DFT results

Formula; Symmetry; Functional; Result
VMnFe4Si2; R-3m; r2SCAN meta-GGA; "closest V–Fe contact distance 2.35 Å; closest Fe–Si contact distance 2.38 Å; closest Mn–Fe contact distance 2.43 Å"
ordered Mg₀.₅Zn₁.₅Cu; Cmcm, no. 63; r2SCAN meta-GGA; "closest Cu–Zn contact distance 2.47 Å; closest Mg–Cu contact distance 2.72 Å"
Ba₃In₂Sn₂; Immm, no. 71; r2SCAN meta-GGA; "In–In nearest-neighbor distance 2.78 Å; closest In–Sn contact distance 2.90 Å; closest Ba–In contact distance 3.66 Å"
ordered Ba₁.₅Ca₀.₅Ge; Ibam, no. 72; r2SCAN meta-GGA; "closest Ca–Ge contact distance 3.10 Å; closest Ba–Ge contact distance 3.26 Å"
CaPd₂Zn₃; P6/mmm, no. 191; r2SCAN meta-GGA; "closest Pd–Zn contact distance 2.61 Å; closest Ca–Pd contact distance 3.08 Å"
TaVRuGa; F4̄3m, no. 216; r2SCAN meta-GGA; "closest Ta–Ru contact distance 2.69 Å; closest Ta–V contact distance 2.69 Å; closest V–Ga contact distance 2.69 Å"
V5Cr4Co; P4/mmm; r2SCAN meta-GGA; "closest V–Cr contact distance 2.51 Å; closest V–Co contact distance 2.52 Å"
Fr₂RbAsI₆; Fm3̄m, no. 225; r2SCAN+rVV10; "closest As–I contact distance 2.85 Å; closest Rb–I contact distance 3.37 Å; closest Fr–I contact distance 4.40 Å"
TlHCl2; I4/mcm; r2SCAN+rVV10; "closest H–Cl contact distance 1.55 Å; closest Tl–Cl contact distance 3.27 Å"
CoGaSn₂Te; P4/mmm, no. 123; r2SCAN meta-GGA; "closest Co–Ga contact distance 2.32 Å; closest Co–Sn contact distance 2.49 Å; closest Sn–Te contact distance 3.40 Å"
Hf₂FePdBi₂; I4̄2d, no. 122; r2SCAN meta-GGA; "closest Fe–Bi contact distance 2.68 Å; closest Hf–Fe contact distance 2.69 Å; closest Hf–Pd contact distance 2.78 Å"
TlBa₂PuF₈; I4̄m2, no. 119; r2SCAN+U; "closest Pu–F contact distance 2.42 Å; closest Ba–F contact distance 2.67 Å; closest Tl–F contact distance 2.79 Å"
ZrTa5C5; C2/m; r2SCAN meta-GGA; "closest Ta–C contact distance 2.13 Å; closest Zr–C contact distance 2.26 Å"
AgCrSe₂; P6₃/mmc, no. 194; r2SCAN meta-GGA; "closest Ag–Se contact distance 2.48 Å; closest Cr–Se contact distance 2.53 Å"
Hf₃NiPt₂Al₃; P6̄2m, no. 189; r2SCAN meta-GGA; "closest Ni–Al contact distance 2.46 Å; closest Pt–Al contact distance 2.72 Å; closest Hf–Pt contact distance 2.78 Å"
C₁₂H₈N₄O; Fdd2, no. 43; r2SCAN+rVV10; "closest C–H contact distance 1.08 Å; closest C–N contact distance 1.31 Å; closest O–N contact distance 1.37 Å"
MnH2S2; C2/m; r2SCAN+rVV10; "H–H nearest-neighbor distance 0.75 Å; closest Mn–S contact distance 2.33 Å"
Al₂Hf₅N₃; R3̄m, no. 166; r2SCAN meta-GGA; "closest Hf–N contact distance 2.24 Å; closest Al–Hf contact distance 2.91 Å"
BaSrH₂Se; Cmcm, no. 63; r2SCAN meta-GGA; "closest Sr–H contact distance 2.44 Å; closest Ba–H contact distance 2.75 Å; closest Sr–Se contact distance 3.07 Å"
CrFeNi₂; P4/mmm, no. 123; r2SCAN meta-GGA; "closest Fe–Ni contact distance 2.50 Å; Cr–Cr nearest-neighbor distance 2.51 Å"
Hf₃Mn₇Fe₂; R3̄m, no. 166; r2SCAN meta-GGA; "closest Mn–Fe contact distance 2.44 Å; Mn–Mn nearest-neighbor distance 2.48 Å; closest Hf–Fe contact distance 2.90 Å; closest Hf–Mn contact distance 2.93 Å"
SrPdPtIn₂; P4/nmm, no. 129; r2SCAN meta-GGA; "closest Pt–In contact distance 2.65 Å; closest Pd–In contact distance 2.67 Å; closest Sr–Pd contact distance 3.47 Å"
LiGdYbS₃; C2/m, no. 12; r2SCAN meta-GGA; "closest Li–S contact distance 2.41 Å; closest Gd–S contact distance 2.72 Å; closest Yb–S contact distance 2.86 Å"
BaPt(CN)₄·4H₂O; C2/c, no. 15; r2SCAN+rVV10; "closest O–H contact distance 0.97 Å; closest C–N contact distance 1.16 Å; closest Pt–C contact distance 1.97 Å; closest Ba–O contact distance 2.83 Å"
Eu2VO4(CO3); P-1; r2SCAN meta-GGA; "closest C–O contact distance 1.28 Å; closest V–O contact distance 1.68 Å; closest Eu–O contact distance 2.41 Å"
BaAu₂ZnIn; I4̄m2, no. 119; r2SCAN meta-GGA; "closest Au–In contact distance 2.75 Å; closest Au–Zn contact distance 2.75 Å; closest Ba–Au contact distance 3.52 Å"
Cr₄GaC₂S; P6̄m2, no. 187; r2SCAN meta-GGA; "closest Cr–C contact distance 2.02 Å; closest Cr–S contact distance 2.42 Å; closest Cr–Ga contact distance 2.72 Å"
Ba₃YZr₂O₉; P3̄m1, no. 164; r2SCAN meta-GGA; "closest Zr–O contact distance 2.06 Å; closest Y–O contact distance 2.23 Å; closest Ba–O contact distance 3.01 Å"
MnCo₂Ni₉; P4/mmm, no. 123; r2SCAN meta-GGA; "closest Co–Ni contact distance 2.46 Å; Ni–Ni nearest-neighbor distance 2.46 Å; closest Mn–Ni contact distance 2.48 Å"
Ni₇(PO₄)₆; P1̄, no. 2; r2SCAN+U; "closest P–O contact distance 1.50 Å; closest Ni–O contact distance 1.92 Å"
ordered Ba₀.₇₅Ca₀.₂₅; P2/m, no. 10; r2SCAN meta-GGA; "Ba–Ba nearest-neighbor distance 4.10 Å; Ca–Ca nearest-neighbor distance 4.24 Å"
UNi₂In; Fm3̄m, no. 225; r2SCAN meta-GGA; "closest Ni–In contact distance 2.81 Å; closest U–Ni contact distance 2.81 Å"